Calculated properties

| crystal | case | method | remark | result |
|---|---|---|---|---|
| amorphous In-Ga-Zn-O (In:Ga:Zn = 5:1:3) | O atom (bonded to 1 In and 3 Zn; 3.10 Å from the defect) at an O vacancy holding two H (charge +2; as one H on metal and a hydroxyl; the missing O was bonded to 3 In and 1 Ga; nearest metals Ga at 1.8 Å, In at 2.3 Å, In at 2.3 Å, In at 2.3 Å and In at 3.5 Å) | r²SCAN | such values missed their lab check; a learned potential made the glass | C_Q (e²qQ/h) of ¹⁷O 3.11 MHz; quadrupole asymmetry parameter η 0.07 |
| amorphous In-Ga-Zn-O (In:Ga:Zn = 1:4:1) | O atom (bonded to 3 Ga; 2.33 Å from the defect) at interstitial H (charge +1; as a hydroxyl; nearest metals Ga at 2.5 Å, In at 2.7 Å, Ga at 2.8 Å, In at 3.1 Å and Ga at 3.2 Å) | LAK on r2SCAN geometries | such values missed their lab check; a learned potential made the glass | C_Q (e²qQ/h) of ¹⁷O 4.55 MHz |
| InGaZnO$_4$ in a low-density amorphous state at 4.75 g/cm³ | O atom (bonded to 1 In, 1 Ga and 2 Zn at 1.83 to 2.42 Å), quenched, defect-free, sample ID 7 | HSE06 on r2SCAN geometries | such values missed their lab check; a learned potential made the glass | C_Q (e²qQ/h) of ¹⁷O -3.33 MHz |
| amorphous In-Ga-Zn-O (In:Ga:Zn = 1:1:4) | O atom (bonded to 3 In and 1 Zn; 2.98 Å from the defect) at an O vacancy holding one H (charge +1; as H on metal; the missing O was bonded to 4 Zn; nearest metals Zn at 2.0 Å, Zn at 2.0 Å, Zn at 2.0 Å, Zn at 3.0 Å and Zn at 3.4 Å) | LAK on r2SCAN geometries | such values missed their lab check; a learned potential made the glass | C_Q (e²qQ/h) of ¹⁷O 2.56 MHz |
| amorphous In-Ga-Zn-O (In:Ga:Zn = 2:1:1) | O atom (bonded to 3 In and 1 Ga; 3.51 Å from the defect) at interstitial H (charge -1; as a hydroxyl; nearest metals Ga at 2.5 Å, Ga at 2.6 Å, In at 2.8 Å, Ga at 3.1 Å and Ga at 3.1 Å) | r²SCAN | such values missed their lab check; a learned potential made the glass; it may ionize in a larger cell; metals trap two of the electrons, and in HSE06 such forms are almost never as stable as charge +1; includes a lasting rearrangement of the glass | C_Q (e²qQ/h) of ¹⁷O 3.16 MHz; quadrupole asymmetry parameter η 0.85 |
| amorphous In-Zn-O with In:Zn = 1:5 | O atom (neighbours Zn at 1.86 Å (which has 3 O), Zn at 1.89 Å (3 O), Zn at 1.94 Å (5 O); 2.99 Å from the defect) at interstitial H (charge -1; as H on metal; nearest metals Zn at 1.6 Å, Zn at 1.9 Å, Zn at 2.4 Å, Zn at 2.4 Å and Zn at 2.9 Å) | HSE06 on r2SCAN geometries | such values missed their lab check; a learned potential made the glass; usually not the lowest form at this charge; the sign means little, as η is near 1 | C_Q (e²qQ/h) of ¹⁷O -3.42 MHz; quadrupole asymmetry parameter η 0.97 |
| amorphous In-Ga oxide (In:Ga = 3:1) | O atom (bonded to 2 In and 1 Ga; 3.10 Å from the defect) at interstitial H (charge +1; as a hydroxyl; nearest metals Ga at 2.5 Å, In at 2.7 Å, Ga at 2.9 Å, Ga at 3.2 Å and In at 3.2 Å) | HSE06 on r2SCAN geometries | such values missed their lab check; a learned potential made the glass | C_Q (e²qQ/h) of ¹⁷O 5.57 MHz |
| amorphous In-Ga-Zn-O (In:Ga:Zn = 3:1:2) | O atom (bonded to 2 In and 1 Zn at 1.92 to 2.13 Å), quenched, defect-free, sample ID 2 | r2SCAN with semicore states | such values missed their lab check; a learned potential made the glass; the sign means little, as η is near 1 | C_Q (e²qQ/h) of ¹⁷O 5.38 MHz |
| amorphous In-Ga oxide (In:Ga = 2:1) | O atom (bonded to 4 In; 2.70 Å from the defect) at interstitial H (charge -1; as a hydroxyl; nearest metals In at 2.5 Å, Ga at 2.5 Å, In at 2.6 Å, In at 2.6 Å and In at 2.9 Å) | HSE06 on r2SCAN geometries | such values missed their lab check; a learned potential made the glass; it may ionize in a larger cell; metals trap two of the electrons, and in HSE06 such forms are almost never as stable as charge +1; includes a lasting rearrangement of the glass | C_Q (e²qQ/h) of ¹⁷O -2.42 MHz |
| amorphous In-Ga-Zn-O (In:Ga:Zn = 4:1:1) | O atom (bonded to 2 In and 2 Ga at 1.86 to 2.29 Å), quenched, defect-free, sample ID 1 | HSE06 on r2SCAN geometries | such values missed their lab check; a learned potential made the glass | C_Q (e²qQ/h) of ¹⁷O -2.50 MHz |
| amorphous In-Ga-Zn-O (In:Ga:Zn = 2:1:2) | O atom (bonded to 1 In and 3 Zn; 3.73 Å from the defect) at an O vacancy holding two H (charge +2; as one H on metal and a hydroxyl; the missing O was bonded to 2 In and 2 Zn; nearest metals In at 2.2 Å, In at 2.6 Å, Zn at 2.7 Å, Zn at 3.0 Å and In at 3.8 Å) | r²SCAN | such values missed their lab check; a learned potential made the glass; the structure isn't a minimum in HSE06; the sign means little, as η is near 1 | C_Q (e²qQ/h) of ¹⁷O -1.88 MHz; quadrupole asymmetry parameter η 0.95 |
| amorphous In-Zn oxide (In:Zn = 1:3) | O atom (bonded to 1 In and 3 Zn at 1.91 to 2.11 Å), defect-free, quenched sample 3 | LAK on r2SCAN geometries | such values missed their lab check; a learned potential made the glass | C_Q (e²qQ/h) of ¹⁷O 2.11 MHz |
| amorphous In-Ga-O with In:Ga = 1:1 | O atom (bonded to 2 In and 1 Ga at 1.80 to 2.22 Å), quenched, defect-free, sample ID 4 | HSE06 on r2SCAN geometries | such values missed their lab check; a learned potential made the glass | C_Q (e²qQ/h) of ¹⁷O 4.96 MHz |
| amorphous In-Ga-O with In:Ga = 1:2 | O atom (bonded to 1 In and 2 Ga; 3.16 Å from the defect) at an O vacancy holding one H (charge -1; as H on metal; the missing O was bonded to 2 In and 1 Ga; nearest metals Ga at 1.5 Å, In at 2.0 Å, In at 2.4 Å, Ga at 3.0 Å and Ga at 3.4 Å) | r²SCAN | such values missed their lab check; a learned potential made the glass; metals trap two of the electrons, and in HSE06 such forms are almost never as stable as charge +1 | C_Q (e²qQ/h) of ¹⁷O 6.28 MHz; quadrupole asymmetry parameter η 0.44 |
| amorphous In-Ga-Zn-O (In:Ga:Zn = 10:1:1) | O atom (bonded to 4 In at 2.09 to 2.32 Å), quenched, defect-free, sample ID 2 | LAK on r2SCAN geometries | such values missed their lab check; a learned potential made the glass | C_Q (e²qQ/h) of ¹⁷O 3.30 MHz |
| amorphous In-Zn-O with In:Zn = 1:1 | O atom (bonded to 2 In and 2 Zn; 3.37 Å from the defect) at an O vacancy holding one H (charge +1; as H on metal; the missing O was bonded to 1 In and 3 Zn; nearest metals Zn at 1.9 Å, Zn at 2.0 Å, Zn at 2.1 Å, Zn at 2.7 Å and In at 3.0 Å) | HSE06 on r2SCAN geometries | such values missed their lab check; a learned potential made the glass; includes a lasting rearrangement of the glass; the sign means little, as η is near 1 | C_Q (e²qQ/h) of ¹⁷O -1.01 MHz |
| amorphous In-Ga-Zn-O (In:Ga:Zn = 3:1:1) | O atom (bonded to 2 In and 1 Ga; 2.53 Å from the defect) at interstitial H (charge -1; as a hydroxyl; nearest metals Ga at 2.5 Å, In at 2.7 Å, In at 3.0 Å, In at 3.0 Å and In at 3.3 Å) | r²SCAN | such values missed their lab check; a learned potential made the glass; it may ionize in a larger cell; metals trap two of the electrons, and in HSE06 such forms are almost never as stable as charge +1; includes a lasting rearrangement of the glass; the sign means little, as η is near 1 | C_Q (e²qQ/h) of ¹⁷O 3.65 MHz; quadrupole asymmetry parameter η 0.97 |
| amorphous In-Ga-Zn-O (In:Ga:Zn = 1:1:2) | O atom (bonded to 1 In, 1 Ga and 2 Zn; 2.64 Å from the defect) at interstitial H (charge -1; as H on metal; nearest metals Zn at 1.6 Å, Zn at 1.9 Å, Zn at 2.6 Å, Ga at 2.8 Å and Zn at 3.2 Å) | LAK on r2SCAN geometries | such values missed their lab check; a learned potential made the glass; usually not the lowest form at this charge | C_Q (e²qQ/h) of ¹⁷O 2.97 MHz |
| amorphous Ga-Zn-O with Ga:Zn = 1:2 | O atom (bonded to 1 Ga and 3 Zn; 3.18 Å from the defect) at interstitial H (charge -1; as a hydroxyl; nearest metals Ga at 2.3 Å, Zn at 2.4 Å, Ga at 2.7 Å, Ga at 2.8 Å and Zn at 2.9 Å) | HSE06 on r2SCAN geometries | such values missed their lab check; a learned potential made the glass; metals trap two of the electrons, and in HSE06 such forms are almost never as stable as charge +1; the sign means little, as η is near 1 | C_Q (e²qQ/h) of ¹⁷O 3.06 MHz |
| amorphous In-Ga-Zn-O (In:Ga:Zn = 1:3:2) | O atom (neighbours Ga at 1.84 Å (which has 3 O), Ga at 1.89 Å (4 O), Zn at 2.01 Å (4 O); 1.87 Å from the defect) at an O vacancy holding one H (charge -1; as H on metal; the missing O was bonded to 3 Ga; nearest metals Ga at 1.4 Å, In at 2.1 Å, Zn at 2.4 Å, Ga at 3.3 Å and Ga at 3.4 Å) | LAK on r2SCAN geometries | such values missed their lab check; a learned potential made the glass; metals trap two of the electrons, and in HSE06 such forms are almost never as stable as charge +1; the sign means little, as η is near 1 | C_Q (e²qQ/h) of ¹⁷O 3.95 MHz; quadrupole asymmetry parameter η 0.95 |
| amorphous In-Ga-O with In:Ga = 1:5 | O atom (bonded to 3 Ga; 3.00 Å from the defect) at an O vacancy holding one H (charge +1; as H on metal; the missing O was bonded to 3 Ga; nearest metals Ga at 2.0 Å, Ga at 2.2 Å, Ga at 2.7 Å, Ga at 3.0 Å and Ga at 3.3 Å) | r²SCAN | such values missed their lab check; a learned potential made the glass; includes a lasting rearrangement of the glass | C_Q (e²qQ/h) of ¹⁷O 5.48 MHz; quadrupole asymmetry parameter η 0.14 |
| amorphous In-Ga-Zn-O (In:Ga:Zn = 5:1:6) | O atom (bonded to 1 In and 3 Zn; 2.96 Å from the defect) at an O vacancy holding one H (charge -1; as H on metal; the missing O was bonded to 2 In and 2 Zn; nearest metals Zn at 1.8 Å, In at 2.0 Å, Zn at 2.3 Å, In at 2.7 Å and In at 3.7 Å) | HSE06 on r2SCAN geometries | such values missed their lab check; a learned potential made the glass; it may ionize in a larger cell; metals trap two of the electrons, and in HSE06 such forms are almost never as stable as charge +1; the sign means little, as η is near 1 | C_Q (e²qQ/h) of ¹⁷O -2.54 MHz |